First-principles data

When an O atom (bonded to 1 In and 3 Zn; 2.84 Å from the defect) at interstitial H (charge -1; as a hydroxyl; nearest metals In at 2.4 Å, In at 2.7 Å, In at 2.7 Å, In at 2.8 Å and Zn at 2.8 Å) in amorphous InZnO_x (In/Zn = 2/1) is calculated with r²SCAN (remark: such values missed their lab check; a learned potential made the glass; the structure isn't a minimum in HSE06; it may ionize in a larger cell; metals trap two of the electrons, and in HSE06 such forms are almost never as stable as charge +1), the quadrupole coupling C_Q of ¹⁷O is -1.88 MHz and the field-gradient asymmetry η is 0.63.
When an O atom (bonded to 1 In, 1 Ga and 1 Zn; 1.81 Å from the defect) at interstitial H (charge -1; as a hydroxyl; nearest metals Zn at 2.6 Å, In at 2.7 Å, Ga at 2.8 Å, Zn at 2.8 Å and In at 2.8 Å) in amorphous InGaZnO_x (In/Ga/Zn molar ratio 5/1/6) is calculated with LAK on r²SCAN geometries (remark: such values missed their lab check; a learned potential made the glass; it may ionize in a larger cell; metals trap two of the electrons, and in HSE06 such forms are almost never as stable as charge +1), the quadrupole coupling C_Q of ¹⁷O is 3.62 MHz.